Calculated properties

We ran HSE06 on Cd₄SSe₂Te (I4̄2m, No. 121) (lattice fixed to that of Hg₄SSe₂Te) and found that its computed minimum direct band gap is 1.467 eV.